Computed values

| crystal | space group | system | theory | result |
|---|---|---|---|---|
| monoclinic La2NiCuSi4 | C2, No. 5 | substitutional lead impurity at the silicon site (site 4 of 4), substitution level 1/16 | BEEF-vdW | density of states within about 0.4 eV of the Fermi level 0.360 states/eV per atom |
| Ni5Al2Ge | C2/m | Si substituting for Ge, 1 in 4 | r²SCAN+rVV10 | density of states within about 0.4 eV of the Fermi level 0.553 states/eV per atom |
| monoclinic PtInF6 | C2/m, No. 12 | - | HSE06+D3(BJ) | density of states within about 0.4 eV of the Fermi level 0.324 states/eV per atom |
| η-Ti4Cu2O | - | - | GGA-PBEsol | density of states within about 0.4 eV of the Fermi level 0.896 states/eV per atom; spin polarisation near the Fermi level -2.86 %; largest spin moment on one atom 0.080 μB |
| monoclinic Cu3ZnF8 | Cm, No. 8 | - | LDA+U | density of states within about 0.4 eV of the Fermi level 0.001 states/eV per atom; largest spin moment on one atom 0.838 μB |
| tetragonal Sr2AuAl7 | P4mm, No. 99 | neutral aluminum vacancy (site 4 of 5), supercell size: 40 atoms | r²SCAN | density of states within about 0.4 eV of the Fermi level 0.317 states/eV per atom |
| Y2Pt3PdGa4 | C222 | Ge substituting for Ga (site 2 of 3), 1 in 12 | GGA-PBEsol | density of states within about 0.4 eV of the Fermi level 0.514 states/eV per atom |
| monoclinic VSn3S6Se2 | P2/m, No. 10 | - | HSE06+D3(BJ) | density of states within about 0.4 eV of the Fermi level 0.102 states/eV per atom; spin polarisation near the Fermi level 32.56 %; largest spin moment on one atom 1.175 μB |
| orthorhombic Pd2SnP | Pnma, No. 62 | substitutional arsenic impurity at the phosphorus site, substitution level 1/8 | GGA-PBEsol | density of states within about 0.4 eV of the Fermi level 0.307 states/eV per atom |
| Mo2GaC MAX phase | - | - | HSE12 | density of states within about 0.4 eV of the Fermi level 0.385 states/eV per atom |
| monoclinic TiSnNbS6 | Cm, No. 8 | - | r²SCAN+D3(BJ)+SOC | density of states within about 0.4 eV of the Fermi level 0.346 states/eV per atom |
| MnAl | Pm-3m | Pt substituting for Mn, 25% Pt | DFT-LDA | density of states within about 0.4 eV of the Fermi level 0.745 states/eV per atom; spin polarisation near the Fermi level -64.19 %; net spin moment of the cell 4.396 μB; largest spin moment on one atom 1.462 μB |